r2SCAN gives Ca2Pt3AgSn4 (P-4m2) an interband contribution to ε2 at 0.5 eV of 89, an interband contribution to ε2 at 0.75 eV of 44, an interband contribution to ε2 at 1 eV of 25, an interband contribution to ε2 at 1.25 eV of 19, an interband contribution to ε2 at 1.5 eV of 17 and an interband contribution to ε2 at 2 eV of 12.

r2SCAN gives HfCuZn (Immm) an interband contribution to ε2 at 3 eV of 9.3 and an interband contribution to ε2 at 5 eV of 8.2.

r2SCAN+rVV10 predicts that Ta2PtTe6 (C2/m) has an interband contribution to ε2 at 0.5 eV of 39, an interband contribution to ε2 at 0.75 eV of 20, an interband contribution to ε2 at 1 eV of 14, an interband contribution to ε2 at 1.25 eV of 12, an interband contribution to ε2 at 1.5 eV of 12 and an interband contribution to ε2 at 2 eV of 9.9.

r2SCAN predicts that BaCu2Sn (P6_3/mmc) has an interband contribution to ε2 at 0.5 eV of 23, an interband contribution to ε2 at 0.75 eV of 19, an interband contribution to ε2 at 1 eV of 20, an interband contribution to ε2 at 1.25 eV of 20, an interband contribution to ε2 at 1.5 eV of 17 and an interband contribution to ε2 at 2 eV of 12.

r2SCAN predicts that Pd6PtZn5 (Immm) has an interband contribution to ε2 at 0.5 eV of 58, an interband contribution to ε2 at 0.75 eV of 31, an interband contribution to ε2 at 1 eV of 28, an interband contribution to ε2 at 1.25 eV of 28, an interband contribution to ε2 at 1.5 eV of 28 and an interband contribution to ε2 at 2 eV of 18.

r2SCAN predicts that Au8ZnSn2 (C2/m) has an interband contribution to ε2 at 3 eV of 8.0 and an interband contribution to ε2 at 5 eV of 4.8.

r2SCAN gives Zr2CuGa3 (Cm) an interband contribution to ε2 at 3 eV of 17 and an interband contribution to ε2 at 5 eV of 14.

r2SCAN+rVV10 gives Hg3Tl4O2 (C2/m) an interband contribution to ε2 at 0.5 eV of 17, an interband contribution to ε2 at 0.75 eV of 9.4, an interband contribution to ε2 at 1 eV of 9.5, an interband contribution to ε2 at 1.25 eV of 11, an interband contribution to ε2 at 1.5 eV of 16 and an interband contribution to ε2 at 2 eV of 17.

r2SCAN gives Cu2PdSn (Pmmn) an interband contribution to ε2 at 0.5 eV of 56, an interband contribution to ε2 at 0.75 eV of 31, an interband contribution to ε2 at 1 eV of 20, an interband contribution to ε2 at 1.25 eV of 12, an interband contribution to ε2 at 1.5 eV of 9.3 and an interband contribution to ε2 at 2 eV of 5.3.

r2SCAN predicts that Ti5Ge2Bi (I4/mcm) has an interband contribution to ε2 at 0.5 eV of 57, an interband contribution to ε2 at 0.75 eV of 33, an interband contribution to ε2 at 1 eV of 24, an interband contribution to ε2 at 1.25 eV of 21, an interband contribution to ε2 at 1.5 eV of 20 and an interband contribution to ε2 at 2 eV of 18.

r2SCAN gives antiperovskite Ni3ZnC an interband contribution to ε2 at 3 eV of 6.9 and an interband contribution to ε2 at 5 eV of 8.9.

r2SCAN predicts that PrAsSe (P4/nmm) has an interband contribution to ε2 at 0.5 eV of 5.6, an interband contribution to ε2 at 0.75 eV of 16, an interband contribution to ε2 at 1 eV of 14, an interband contribution to ε2 at 1.25 eV of 6.7, an interband contribution to ε2 at 1.5 eV of 4.8 and an interband contribution to ε2 at 2 eV of 3.4.

r2SCAN predicts that Mg3Pt2Zn4 (P-3m1) has an interband contribution to ε2 at 0.5 eV of 82, an interband contribution to ε2 at 0.75 eV of 61, an interband contribution to ε2 at 1 eV of 28, an interband contribution to ε2 at 1.25 eV of 12, an interband contribution to ε2 at 1.5 eV of 7.1 and an interband contribution to ε2 at 2 eV of 4.2.

r2SCAN+rVV10 gives CsAuCl3 (Pm-3m) an interband contribution to ε2 at 0.5 eV of 6.0, an interband contribution to ε2 at 0.75 eV of 9.3, an interband contribution to ε2 at 1 eV of 5.2, an interband contribution to ε2 at 1.25 eV of 1.7, an interband contribution to ε2 at 1.5 eV of 0.77 and an interband contribution to ε2 at 2 eV of 0.44.

r2SCAN predicts that Zn5Ga7 (C2/m) has an interband contribution to ε2 at 0.5 eV of 353, an interband contribution to ε2 at 0.75 eV of 136, an interband contribution to ε2 at 1 eV of 69, an interband contribution to ε2 at 1.25 eV of 47, an interband contribution to ε2 at 1.5 eV of 41 and an interband contribution to ε2 at 2 eV of 22.

r2SCAN gives Sc3Mg (P6_3/mmc) an interband contribution to ε2 at 3 eV of 8.3 and an interband contribution to ε2 at 5 eV of 3.6.

r2SCAN gives La2Ir12P7 (P-6) an interband contribution to ε2 at 3 eV of 15 and an interband contribution to ε2 at 5 eV of 12.

r2SCAN gives Ti5Al2C2N (R-3m) an interband contribution to ε2 at 0.5 eV of 49, an interband contribution to ε2 at 0.75 eV of 28, an interband contribution to ε2 at 1 eV of 25, an interband contribution to ε2 at 1.25 eV of 23, an interband contribution to ε2 at 1.5 eV of 21 and an interband contribution to ε2 at 2 eV of 18.

r2SCAN gives Hf6Zn5Al (Immm) an interband contribution to ε2 at 3 eV of 16 and an interband contribution to ε2 at 5 eV of 6.3.

r2SCAN predicts that Ca2YPt2 (P4/mbm) has an interband contribution to ε2 at 3 eV of 9.3 and an interband contribution to ε2 at 5 eV of 6.2.

r2SCAN gives Y3Co3Si7 (Amm2) an interband contribution to ε2 at 3 eV of 13 and an interband contribution to ε2 at 5 eV of 9.5.

r2SCAN predicts that RhIrO4 (Cmmm) has an interband contribution to ε2 at 0.5 eV of 42, an interband contribution to ε2 at 0.75 eV of 13, an interband contribution to ε2 at 1 eV of 8.3, an interband contribution to ε2 at 1.25 eV of 7.2, an interband contribution to ε2 at 1.5 eV of 6.5 and an interband contribution to ε2 at 2 eV of 4.6.

r2SCAN gives SrIrPd2Al4 (R-3m) an interband contribution to ε2 at 3 eV of 7.2 and an interband contribution to ε2 at 5 eV of 7.8.

r2SCAN predicts that Zr3Au2 (P4/mmm) has an interband contribution to ε2 at 3 eV of 9.9 and an interband contribution to ε2 at 5 eV of 8.6.

r2SCAN gives Sc4Mg3Au (P4/mmm) an interband contribution to ε2 at 0.5 eV of 42, an interband contribution to ε2 at 0.75 eV of 31, an interband contribution to ε2 at 1 eV of 20, an interband contribution to ε2 at 1.25 eV of 18, an interband contribution to ε2 at 1.5 eV of 19 and an interband contribution to ε2 at 2 eV of 16.

r2SCAN+rVV10 predicts that Ba10As4O3 (I4/mmm) has an interband contribution to ε2 at 3 eV of 8.9 and an interband contribution to ε2 at 5 eV of 4.6.

r2SCAN gives MgPd6Au2 (C2/m) an interband contribution to ε2 at 0.5 eV of 105, an interband contribution to ε2 at 0.75 eV of 58, an interband contribution to ε2 at 1 eV of 42, an interband contribution to ε2 at 1.25 eV of 36, an interband contribution to ε2 at 1.5 eV of 26 and an interband contribution to ε2 at 2 eV of 18.

r2SCAN gives RhNb3S6 (P-1) an interband contribution to ε2 at 0.5 eV of 42, an interband contribution to ε2 at 0.75 eV of 34, an interband contribution to ε2 at 1 eV of 26, an interband contribution to ε2 at 1.25 eV of 20, an interband contribution to ε2 at 1.5 eV of 18 and an interband contribution to ε2 at 2 eV of 12.

r2SCAN gives Ag3Zn2Ga3 (P-1) an interband contribution to ε2 at 0.5 eV of 85, an interband contribution to ε2 at 0.75 eV of 53, an interband contribution to ε2 at 1 eV of 37, an interband contribution to ε2 at 1.25 eV of 32, an interband contribution to ε2 at 1.5 eV of 29 and an interband contribution to ε2 at 2 eV of 20.

r2SCAN predicts that LaSc2Ga6 (P6/mmm) has an interband contribution to ε2 at 0.5 eV of 18, an interband contribution to ε2 at 0.75 eV of 13, an interband contribution to ε2 at 1 eV of 13, an interband contribution to ε2 at 1.25 eV of 17, an interband contribution to ε2 at 1.5 eV of 22 and an interband contribution to ε2 at 2 eV of 20.

r2SCAN gives SrLaPd2 (Amm2) an interband contribution to ε2 at 0.5 eV of 40, an interband contribution to ε2 at 0.75 eV of 17, an interband contribution to ε2 at 1 eV of 12, an interband contribution to ε2 at 1.25 eV of 19, an interband contribution to ε2 at 1.5 eV of 17 and an interband contribution to ε2 at 2 eV of 12.

r2SCAN gives Sr3Cu4Ga4 (Immm) an interband contribution to ε2 at 3 eV of 4.6 and an interband contribution to ε2 at 5 eV of 4.5.